| compound | system | theory | QTAIM charge of the Ni atom [e] | overall QTAIM (Bader) charge of the ligands [e] | outward shift of the Ni atom [angstrom] | length of the shortest bond between Ni and a surface atom [angstrom] | residual coordination number of the Ni atom to the surface |
|---|---|---|---|---|---|---|---|
| NiCl2(10-14) | top Ni atom (originally bonded to 5 Cl) carrying 1 CH3COO (the surface has 1 Cl fewer), 1.44 nm² cell | r2SCAN+rVV10 | 1.16 | -0.63 | -0.01 | 2.30 | 4 |